| crystal | system | method | remark | vertical level above the valence band of monoclinic HfO$_2$, charge -1 to -2 [eV] | structural relaxation energy after vertical charging, q = -1 to q = -2 [eV] | vertical level above the valence band of monoclinic HfO$_2$, charge -2 to -1 [eV] | structural relaxation energy after vertical charging, q = -2 to q = -1 [eV] | mass-weighted structural difference between the equilibrium geometries in charge states -1 and -2 [amu^½ Å] |
|---|---|---|---|---|---|---|---|---|
| Si on Hf's site near the interface of monoclinic HfO2(001) on amorphous SiO2 | site bonded to 7 O atoms, 1.3 Å on the monoclinic HfO$_2$ side of interface 1 | HSE06 | one site in one model; a metastable level; this method missed its lab check | 6.10 | 1.35 | 2.98 | 1.77 | 3.5 |